First-principles data

* amorphous In-Ga-Zn oxide (In:Ga:Zn = 5:1:3), Zn atom (bonded to 4 O; to 5 O without the defect; 3.61 Å from the defect) at an O vacancy holding two H (charge 0; as two H on metals; the missing O was bonded to 3 In and 1 Zn; nearest metals In at 2.0 Å, In at 2.5 Å, Zn at 2.5 Å, In at 2.7 Å and In at 2.8 Å): LAK on r2SCAN geometries (remark: such values missed their lab check; a learned potential made the glass; includes a lasting rearrangement of the glass) ⁶⁷Zn C_Q 33.1 MHz
* C (Fd-3m, no. 227), oxygen–vacancy complex (O_C–Va_C), charge -2, spin 1, about Cs symmetry, nucleus: C with 4 C at 1.54 to 1.56 Å, 4.42 Å from the atom with the most spin, mean of 2 alike: PBEsol on HSE06 geometries carbon-13 contact hyperfine coupling 13.4 MHz, ¹³C anisotropic hyperfine parameter b (A∥ = a + 2b) 1.83 MHz, Voronoi spin population of the atom 0.029 electrons
* amorphous 4:1:1 indium-gallium-zinc oxide, In atom (bonded to 6 O; 3.76 Å from the defect) at an O vacancy holding two H (charge 0; as two H on metals; the missing O was bonded to 3 In and 1 Ga; nearest metals In at 2.2 Å, In at 2.2 Å, In at 2.2 Å, Ga at 2.3 Å and In at 3.1 Å): r²SCAN (remark: such values missed their lab check, which had only other elements; a learned potential made the glass) ¹¹⁵In NMR quadrupolar coupling parameter C_Q 203 MHz, EFG asymmetry parameter η 0.48
* clean W(110) surface, MoF6 adsorbed on a full inhibitor layer of acetic acid (bound by AcOH → C2H3O2* + ½ H2; 7.4 per nm²), 1.48 nm² supercell: rev-vdW-DF2//r2SCAN+rVV10 (remark: not checked against measurements; the adsorbed precursor is ionized, so this holds only at about one per cell) adsorption energy of the intact molecule, negative when bound -1.46 eV
* amorphous 2:2:1 indium-gallium-zinc oxide, O atom (neighbours Ga at 1.81 Å (which has 4 O), Ga at 1.92 Å (5 O), In at 2.18 Å (6 O)), melt-quench model no. 1, without defects: LAK ΔSCF on r2SCAN geometries (remark: not checked against measurements; a learned potential made the glass) O 1s chemical shift in binding energy, referenced to the average of all O sites in the defect-free film 0.23 eV
* wurtzite Al0.67Sc0.33N alloyed with Lu at 2.08% of the cation sites, cell relaxed to zero stress, single Al31Sc16LuN48 SQS, all units switched together via the layered hexagonal phase: LDA (remark: the same calculation in r2SCAN+rVV10 missed its lab check; real films switch at far lower fields) Ec,int from the path's maximum slope, forward direction 7.9 MV/cm, Ec,int from the path's maximum slope, backward direction 8.2 MV/cm
* intermediate of the gas-phase reaction Al(CH3CH(CH3)O)(CH3)2 + cyclo[OSiH2OSiH2OSiH2OSiH2] → Al(OSiH2OSiH2OSiH2OSiH2OCH(CH3)2)(CH3)2, singlet, with both the old and the new bonds; second reactant: a molecular model of a siloxane ring of four Si; surface modeled: silica: PW6B95-D3(BJ)//ωB97X-D3(BJ) (remark: not checked against measurements) H_rel (298 K, separated reactants as zero) -100.9 kJ mol⁻¹
* V_O near the a-Al2O3/a-SiO2 interface, 5.9 Å from interface 2 in a-SiO2, coordinated by 2 Si, EF at the a-Al2O3 VBM, chemical potential referenced to O2 molecules: r²SCAN (remark: one site in one model; not converged with the cell's size; not checked against measurements) E^f (q = +2) 3.37 eV, E^f (q = +1) 5.36 eV
* a-SiO2 functionalized with OH at 4.1 groups/nm², C atom (in C4H8O; bonded to 3 H and C) of reacted butanal (inserted into a surface Si-O bond), at a coverage of 0.69/nm²: r2SCAN on r2SCAN+rVV10 geometries (remark: one small patch, and a learned potential made the glass; the surface is metastable, as it has a lower form; other products may be lower) Bader atomic charge q(C) in the electronic ground state 0.05 e, Bader atomic charge q(C) in the core-hole final state, hole charge counted -1.09 e, core-hole-induced increase in the adsorbate's Bader electron count (overestimates CT) 0.08
* Si-terminated MnP-type PtSi(100) with a flat, clean surface, cut with its top layer 0.81 Å above the next (Si) layer, primitive surface cell: r²SCAN relative change of the spacing between the first and second atomic layers on relaxation -0.6 %
* rock-salt NbC (Fm-3m): r²SCAN lattice constant a 4.4818 Å [lab value: a = 4.471 Å (NaCl type, powder, 301 K, X-ray diffraction)]
* alpha-Al2O3 (R-3c), P on O's site, charge 0, spin 1/2, about C2 symmetry, nucleus: O with 4 Al at 1.86 to 2.03 Å, 2.73 Å from the atom with the most spin, mean of 2 alike: DD-PBE0 on HSE06 geometries ¹⁷O hyperfine coupling (Axx + Ayy + Azz)/3 -9.37 MHz, anisotropic ¹⁷O hyperfine coupling constant b (A∥ = a + 2b) -3.75 MHz, ¹⁷O quadrupolar coupling constant CQ 3.31 MHz, Voronoi spin population of the atom 0.024 electrons